Calculations on a neutral Ru vacancy in ScRuFe2C in P4/mmm (30-atom cell, from the pure elements) with r2SCAN meta-GGA yield a formation energy of 0.8 eV.
With SevenNet-l3i5 (machine-learned potential), we obtain for a neutral tantalum antisite on the tungsten site (next to 3 Mo and 5 W) in MoW₄Ta in P-3m1, trigonal (36-atom supercell, referenced to the pure elements) a formation energy of -0.3 eV.
With r2SCAN meta-GGA, we obtain for the neutral indium vacancy (6-fold site) in In₄SnMnS₈ in R3m, rhombohedral (28-atom supercell, referenced to the pure elements) (remark: not the ground state; doubtful) a formation energy of 2.1 eV.
With GGA-PBEsol, we obtain for a neutral selenium self-interstitial in In₅MgSe₈ in I-4m2, tetragonal (28-atom supercell, referenced to the pure elements) a formation energy of 0.8 eV.